First-principles data

Task: estimate the transition-state theory on optB88-vdW//r2SCAN+rVV10 result for the reaction O-H* + Ta(NtBu)(NMe2)3 → O-Ta(NtBu)(NMe2)2* + HNMe2 (Ta(NtBu)(NMe2)3 = (tert-butylimido)tris(dimethylamido)tantalum) on methylated amorphous SiO2 with 2.8 Si-CH3/nm² and 1.4 OH/nm² (model of SiOCH) (1.45 nm² supercell, gas pressure 10 Pa) (remark: not checked against measurements; an upper limit; one patch of a glass that a learned potential made; the slab may have a lower form).
Answer: Arrhenius activation energy of the gaseous product's desorption step, 250 °C 0.57 eV and log10[k_des(product) (s⁻¹)] at 250 °C 12.7